First-principles data

When a neutral In vacancy in TaNbIn (space group I4mm) (27-atom cell, from the pure elements) is calculated with PET-OMAD-S (machine-learned potential), the energy of formation is 3.0 eV.
We ran HSE06+D3 on a sheet of SiSe2 (space group P-4m2) (1 layer) and found that its calculated smallest direct gap is 2.546 eV and its hole effective mass m_h* harmonically averaged over directions is 0.504 m0.
When an atomically thin sheet of ordered MoSe0.5S1.5 is calculated with DFT (LDA) (remark: doubtful), the electron affinity (EA) is 4.6 eV.
Measurements on Al2O3 (phase not stated) find a mean surface energy of 0.905 J/m² (polycrystal). We ran revTPSS on theta-alumina (100) (11.5 Å film) (remark: doubtful: it includes the strain energy of another functional's geometry) and found that its γ_surf is 0.7 J m⁻².
We ran DFT (r2SCAN) on yttrium scandium aluminum nitride (YSc4Al3N8) (space group R3m) and found that its formation energy from the elements is -1.8 eV atom⁻¹.
We ran DFT (LDA) on the (0001) face of Mn2Ga2Sn intermetallic (space group P-3m1) (9.9 Å film) and found that its calculated energy band gap is 0.0 eV.
We ran DFT (r2SCAN) on indium-site scandium (Sc(In)) in rock-salt indium monoselenide (1 in 16) and found that its density of states within about 0.4 eV of the Fermi energy is 0.404 states/eV per atom.
When the (010) surface of Sc6Te3SeS2 (space group C2/m) (11.6 Å film) is calculated with HSE12s (remark: doubtful: it includes the strain energy of another functional's geometry), the γ_surf is 1.0 J m⁻².
When a (001) film of TiTa2W8 (about 14 Å thick (on the ordered crystal's own axes), with Mo for the outermost W) is calculated with hybrid DFT (HSE06), the work function φ is 3.8 eV.
When MgCu2SiSe3Te (space group Cm) is calculated with hybrid DFT (HSE06), the cell length a is 8.256 Å, the lattice constant b is 8.195 Å, the lattice parameter c is 6.887 Å, the crystal density is 4.785 g/cm3, the average nearest-neighbour interatomic distance is 2.399 Å and the conventional-cell β is 125.9 degrees.
When the (110) surface of LiMoOsAl (space group F-43m) (8.5 Å film) is calculated with HSEsol, the calculated energy band gap is 0.0 eV.
When La2InBi5 intermetallic (space group Cmmm) is calculated with r2SCAN+SOC, the density of states within about 0.4 eV of the Fermi energy is 0.618 states/eV per atom.
We ran DFT-PBEsol on a neutral missing barium atom (V(Ba)) (site 2 of 2) in barium gold silicide (Ba2AuSi) (space group R3m) (28-atom cell) and found that its density of states within about 0.4 eV of the Fermi energy is 0.731 states/eV per atom.
When an atomically thin sheet of ZrPt2Se4Te2 (space group Cm) (1 layer) is calculated with DFT (LDA) (remark: doubtful), the E_vac − E_VBM is 4.9 eV.
We ran DFT (r2SCAN) on nickel-site cobalt (Co(Ni)) (14-fold site) in trinickel boride (Ni3B) (space group Cmcm) (1 in 18) and found that its substitution energy is 0.3 eV.
We ran revTPSS on sulfur-site iodine (I(S)) (site 1 of 2) in Zn3S2Te (space group P3m1) (25% I) (remark: doubtful: the moment doesn't fit the electron count, so bands are partly filled on this k-mesh) and found that its total spin moment m_s of the cell is 0.858 μB and its largest local spin magnetic moment μ_spin is 0.210 μB.